First-principles data

Task: estimate the DFT-HSE06 result for Cu2SiS3(010) [Fdd2] (16.5 Å slab).
Answer: E_vac − E_CBM 3.93 eV

Task: estimate the r2SCAN+D4 result for the (010) surface of MgCdSSe [Pmc21] (14.4 Å film).
Answer: E_vac − E_CBM 4.10 eV

Q: What does HISS give for AuSr2N(110) [P21/m] (8.9 Å slab)?
A: The E_vac − E_CBM is 1.80 eV.

Q: What does DFT-HSE06 give for YLi2O6I(11-20) [R-3] (10.3 Å slab)?
A: The E_vac − E_CBM is 4.45 eV.